SrPtO3 (space group Cmcm), at 300 K; DFT (r2SCAN); frequency below which phonons contribute 50% of κL: 98 1/cm; frequency below which phonons contribute 90% of κL: 223 1/cm
LaCaNaH6 (space group #143), at 300 K; DFT (r2SCAN); frequency below which phonons contribute 50% of κL: 83 1/cm; frequency below which phonons contribute 90% of κL: 179 1/cm